1. β-indium(II) selenide, Pb atom occupying an In lattice site (PbIn), 25% Pb: PBE+D3(BJ) lattice constant a 4.029 Å
2. tetragonal silicon(IV) sulfide, (110)-oriented surface, 11.4 Å film: TPSS (remark: doubtful: it includes the strain energy of another functional's geometry) surface energy 0.54 J/m2
3. KHg2, film, in (110) orientation,, about 9 Å thick, with Au for the outermost Hg: DFT (PBEsol) mean distance to the nearest neighbour 2.989 Å, height between the outermost atoms 7.076 Å, distance from a replaced site to the nearest atom of the rest of the film 2.764 Å
4. tetragonal PdAu (space group P4/nmm, tetragonal), (110)-oriented surface, 8.1 Å film: r2SCAN meta-GGA work function 5.24 eV